DFT results

Formula & System & Method & Remark & Result \\
\hline
monoclinic As2Se3 & Bi_Se defect, Wyckoff position 4e, coordinated by 2 As at 2.45 Å on average & HSE & a charge may not be stable; a further charge may be stable; not checked against measurements & highest thermodynamically stable charge state 3 e \\
near-interface hydrogen interstitial in a-SiO2/ML-MoS2 & 0.4 Å into monolayer MoS2 from interface 1, bonded to 1 O in charge state +1 and to 1 H in charge state -1 & r²SCAN+rVV10 & one site in one model; a metastable level in HSE06; includes a wider rearrangement of the stack; its depth differs with its charge; the same calculation in HSE06 missed its lab check & thermodynamic charge transition level ε(+1/0) relative to the valence band maximum of monolayer MoS2 1.57 eV \\
near-interface O interstitial in HfO2/Si(001) & interface 2, lower Si (001) face/HfO2, 0.6 Å on the Si side, 2 Si coordination for charge +2, 2 Si coordination for charge 0 & HSE & one site in one model; this method missed its lab check & a_iso (29Si, atom with the most spin, q = +1) -336.6 MHz \\
reaction CH3CH2I* → C2H5* + I* on Mo(110) with 1.1 toluene per nm² preadsorbed & simulation cell of 1.75 nm² in the surface plane & optB88-vdW//rev-vdW-DF2 & not checked against measurements & energy of reaction with all species adsorbed separately -2.01 eV \\